Simulation summary

Crystal, Space group, Case, Theory, Remark, Result
In8Ga4Sb5P7, C2, -, r2SCAN, -, "harmonic mean of the directional hole effective masses 0.085 m_e; E_mix (ref. In2GaP3 and In2GaSb3, both P-4m2) 50.60 meV atom⁻¹"
monoclinic SnGeSe4, "C2/c, No. 15", -, r2SCAN+D3(BJ), -, harmonic mean of the directional hole effective masses 0.396 m_e
Rb4KI5, I4/mmm, -, r2SCAN, -, harmonic mean of the directional hole effective masses 1.284 m_e
MgAs2O6, P-31m, -, PBEsol, -, harmonic mean of the directional hole effective masses 3.128 m_e; Hill shear modulus 82.23 GPa; VRH Young's modulus 206.9 GPa; elastic modulus C11 352.1 GPa; elastic modulus C12 136.9 GPa
monoclinic Sn4Ge4Se3STe4, "Cm, No. 8", -, r2SCAN+rVV10, -, "harmonic mean of the directional hole effective masses 0.249 m_e; E_mix (ref. SnGeSTe and SnGeSeTe, both Pm) 2.572 meV atom⁻¹"
In2AlGa3P4As2, C2, -, r2SCAN, -, "harmonic mean of the directional hole effective masses 0.213 m_e; Hill shear modulus 43.72 GPa; VRH Young's modulus 110.1 GPa; E_mix (ref. InAl2P2As and InGa2P2As, both Imm2) -1.173 meV atom⁻¹; ν_VRH 0.259; estimated Vickers hardness (empirical correlation) 6.602 GPa"
rhombohedral Zn4CdSeTe4, "R3m, No. 160", -, PBEsol, -, harmonic mean of the directional hole effective masses 0.202 m_e; Hill shear modulus 21.49 GPa; VRH Young's modulus 56.33 GPa; elastic modulus C11 81.49 GPa; elastic modulus C12 33.87 GPa
orthorhombic PdK2F3Br, "Amm2, No. 38", -, HSE06, doubtful, harmonic mean of the directional hole effective masses 1.501 m_e
Sr2CdBiSb, Cmc21, -, r2SCAN, -, "harmonic mean of the directional hole effective masses 0.188 m_e; E_mix (ref. Sr2CdSb2 and Sr2CdBi2, both Cmc21) 0.589 meV atom⁻¹"
KRbAsOF5, Imm2, -, LDA, doubtful, harmonic mean of the directional hole effective masses 2.394 m_e
monoclinic Al3InAs3Sb, "Cm, No. 8", -, LDA, -, harmonic mean of the directional hole effective masses 0.146 m_e
triclinic ZnPS3, "P-1, No. 2", "sheet, 2 ML", GLLB-SC, doubtful, harmonic mean of the directional hole effective masses 0.693 m_e
4H-AgI, -, "sheet, 4 ML", r2SCAN, -, harmonic mean of the directional hole effective masses 0.531 m_e
PuBr3-type NdBr3, -, -, rVV10, "doubtful: differences from other cells or methods may come from unequal k-meshes, smearings or other settings", harmonic mean of the directional hole effective masses 1.442 m_e
BSi2P, I-42d, -, PBEsol, doubtful: the gap is so narrow that the bands may be inverted, harmonic mean of the directional hole effective masses 0.292 m_e
monoclinic Al4Se3S3, "Cm, No. 8", -, r2SCAN+rVV10, -, "harmonic mean of the directional hole effective masses 0.820 m_e; E_mix (ref. Al2S3 and Al2Se3, both Cmc21) 14.34 meV atom⁻¹"